Q: What does PBEsol barriers and modes in the five-frequency model give for Sb in a dilute Cu–Sb alloy at 355 °C?
A: The log10 of the solute diffusion coefficient in cm²/s is -15.80.